According to HSE06, Ba2Ge3SiO10 (C2/m) has a formation energy from the elements of -2.30 eV/atom.
According to r²SCAN, CaThPd6B (R3m) has a formation energy from the elements of -0.75 eV/atom.
According to r²SCAN, Ni5Pt4 (C2/m) has a formation energy from the elements of -0.08 eV/atom.
At the r2SCAN+rVV10 level, the copper hafnium sulfide Cu4Hf7S16 (R-3m) shows a formation energy from the elements of -1.47 eV/atom.